Crystal  Space group  Case  Theory  Remark  Formation energy [eV]
InB$_{4}$PSb$_{4}$  I$\bar{4}$  neutral antimony self-interstitial (Sb$_{\mathrm{i}}$), 30-atom cell, chemical potentials of the pure elements  PBEsol  -  4.5
Zr4SnSe10  -  neutral Se vacancy (site 1 of 5) in a sheet, 30-atom cell, from the pure elements  PBEsol  -  2.4
TiMoGe$_{4}$  C2/m  neutral vacancy on the molybdenum sublattice (V$_{\mathrm{Mo}}$), 36-atom cell, chemical potentials of the pure elements  r²SCAN+SOC  doubtful: it includes the strain energy of another functional's geometry  3.0
ZrGaAl  Pnma  neutral zirconium self-interstitial (Zr$_{\mathrm{i}}$), 24-atom cell, chemical potentials of the pure elements  PBEsol  -  6.1